Computed values

PBE run on CuNi [P4/nmm] finished: total magnetic moment per atom = 0.20 μ_B/atom
r2SCAN run on Ba2Br3Fe4P3 [Amm2] finished: total magnetic moment per atom = 1.02 μ_B/atom
LDA run on Ba2Co3O6Sr [C2] finished: total magnetic moment per atom = 0.74 μ_B/atom
PBEsol run on B20 manganese monosilicide [P2_13] finished: total magnetic moment per atom = 0.48 μ_B/atom [experimental value: saturation moment per atom = 0.2 μB (magnetization measurement)]
PBE run on CoAs [Pnma] finished: total magnetic moment per atom = 0.13 μ_B/atom
PBEsol run on NiPd [C2/m] finished: total magnetic moment per atom = 0.52 μ_B/atom
vdW-DF-cx run on CoNiPt [Imm2] finished: total magnetic moment per atom = 0.93 μ_B/atom
PBEsol run on CdMnTe2 [P-3m1], (10-10) surface, 7.3 Å film (remark: not the ground state) finished: total magnetic moment per atom = 1.21 μ_B/atom
PBE run on cobalt disulfide (CoS2) [Pa-3], (001) surface, 10.8 Å film finished: total magnetic moment per atom = 0.00 μ_B/atom
WC run on iron (Fe), slab model of the (001) surface, about 13 Å thick, with Ta for the outermost Fe finished: total magnetic moment per atom = 1.71 μ_B/atom
rVV10+U run on ordered Cs0.5Rb0.5NiCl3 [P-6m2] finished: total magnetic moment per atom = 0.40 μ_B/atom
LDA run on chromium diboride (CrB2), slab model of the (11-20) surface, about 7 Å thick, with W for the outermost Cr finished: total magnetic moment per atom = 0.02 μ_B/atom